DFT results

At the detailed balance with unit sticking on r2SCAN+rVV10//rev-vdW-DF2 level, AlHCl₂/RuAl(110) with mixed Al/Ru termination (remark: the same calculation in rev-vdW-DF2 missed its lab check on binding energies; some starts fell apart, so it may be short-lived; the slab's lower magnetic state isn't used) shows a log10(k_des/s⁻¹) at 200 °C of -17.8, a log10(k_des/s⁻¹) at 300 °C of -11.9 and a log10(k_des/s⁻¹) at 400 °C of -7.7.

At the DD-PBE0 on HSE06 geometries level, the Mn-Be pair (Mn_Ga–Be_Ga) in wurtzite gallium nitride (P6₃mc) (charge +1, spin 1, about Cs symmetry, nucleus: Mn with 4 N at 1.72 to 1.84 Å, part of the defect and with the most spin) (remark: transition-metal guests' couplings missed their lab check; the orbital term is left out, and may be large) shows a ⁵⁵Mn isotropic hyperfine coupling constant of -83.2 MHz and a ⁵⁵Mn dipolar HFC constant (A∥ − A_iso)/2 of -26.3 MHz.